DFT results

According to MACE-MPA-0 (machine-learned potential), NbO8TaY2 (Pnc2) has a compression modulus of 159 GPa.
According to DFT-LDA, InAlPI (P4mm) (on the lattice of InGaPI) has a near-Fermi-level density of states (DOS, window half-width ≈ 0.2 eV) of 0.325 states/eV per atom and a mean carrier speed at the Fermi energy of 6.395 10⁵ m/s.
At the DFT (PBEsol) level, MoO9Te2 (Cmmm) shows an E_f of -1.24 eV atom⁻¹.
According to DFT (PBEsol), Al6C10Hf3Zr3 (P-3m1) (uniaxially strained by -3% along [0001]) has a unit-cell edge length a of 3.343 Å, a cell length c of 26.57 Å, a mass per unit volume of 7.044 g cm⁻³, an average nearest-neighbor distance of 2.119 Å, a d_min(Al–first shell) of 1.931 Å and a distance from aluminum to the furthest atom in its first coordination sphere of 2.048 Å.
According to DFT (PBE), Cr6Ge6Mg (P6/mmm) has an E_f of -0.03 eV atom⁻¹.
According to DFT (PBE), AlBN2 (R3m) (-1% (0001) biaxial strain) has a unit-cell edge length a of 2.837 Å, a cell length c of 14.11 Å, a mass per unit volume of 3.333 g cm⁻³, an average nearest-neighbor distance of 1.644 Å, a d_min(Al–first shell) of 1.804 Å and a distance from aluminum to the furthest atom in its first coordination sphere of 1.888 Å.
According to DFT (PBEsol), Cd5Sn (R32) has a near-Fermi-level density of states (DOS, window half-width ≈ 0.2 eV) of 0.397 states/eV per atom.
At the DFT (r2SCAN) level, ordered Hf0.5Ti0.5N (P4/mmm) (uniaxially strained by +1.6% along [110]) shows a min. optical phonon freq. at Γ (imag. as negative) of 197.2 1/cm.
According to PBE+D3(BJ), BiS2Sb (P3m1) (+2.4% (0001) biaxial strain) has a unit-cell edge length a of 4.147 Å, a cell length c of 21.04 Å, a mass per unit volume of 6.278 g cm⁻³, an average nearest-neighbor distance of 2.804 Å, a d_min(S–first shell) of 2.736 Å and a distance from sulfur to the furthest atom in its first coordination sphere of 3.004 Å.
According to DFT-LDA, Ta2W (Fmmm) (uniaxially strained by +1.5% along [100]) has a cell volume per atom of 16.5 Å3/atom.
According to DFT (PBE), spinel Ni3O4 has a cell volume per atom of 9.6 Å3/atom.
According to GFN1-xTB (tight binding), GeSi11 (Cm) has a polycrystalline longitudinal sound velocity of 7.772 km/s, a polycrystalline transverse sound velocity of 4.371 km/s and a Debye characteristic temperature from elastic data of 515.4 K.
At the DFT (r2SCAN) level, B2 cesium chloride (-0.75% (001) biaxial strain) shows a calculated energy band gap of 5.83 eV. In experiments on unstrained CsCl (CsCl type, Pm-3m), the band gap is 8.3 eV (mostly low-temperature values).
According to DFT (r2SCAN), NbO6Pb2Zr (P4/mmm) has a near-Fermi-level density of states (DOS, window half-width ≈ 0.2 eV) of 0.360 states/eV per atom.
At the PBE+D3(BJ) level, Bi3SeTe2 (P3m1) (uniaxially strained by -4.5% along [1-100]) shows a ΔE vs. the undeformed cell of 10.67 meV per atom and a σ_uniaxial (tensile > 0) of -2.258 GPa.
According to PET-MAD-S 1.6 (machine-learned potential), ClNNa2 (P-6m2) (remark: without LO-TO splitting) has a highest optical phonon frequency at Γ of 1432 1/cm.